With DFT (PBE), we obtain for SnGe2SiO8 (Pmmm) (+1% uniaxial strain along [010]) a hole effective mass (harmonic mean over directions) of 1.566 m_0, a strain energy Es of 1.006 meV atom⁻¹ and a uniaxial tensile stress (negative in compression) of 3.583 GPa.
With rigid-ion Morse (force field), we obtain for monoclinic ordered Ge0.75Si0.25O2 (P2/m, #10) ((100) plane strained biaxially by +2%) a strain energy Es of 11.99 meV atom⁻¹ and a ⟨σ∥⟩ (tension positive) of 10.26 GPa.
Calculations on SnGe (P63mc) with DFT (PBEsol) (remark: doubtful) yield a density of states N(E) averaged over approximately EF ± 0.2 eV of 0.037 states/eV per atom.
Calculations on trigonal WSSe (P-3m1, #164) (shear strain of +4.5% between the [1-100] and [11-20] directions) with GFN1-xTB (tight binding) yield a strain energy Es of 9.292 meV atom⁻¹ and a shearing stress of 3.683 GPa.